DFT results

Task: estimate the DFT (r2SCAN) result for a neutral vacancy on the C sublattice (VC) in orthorhombic yttrium carbide (Y<sub>4</sub>C<sub>5</sub>) (space group Pbam, orthorhombic) (site 4h at 0.1 0.66 0.5, C-rich).
Answer: formation energy 1.41 eV